Calculated properties

CuMn$_2$Br$_6$ (space group Ibam) was studied in r²SCAN+U+rVV10, where its theoretical band gap equals 0.50 eV.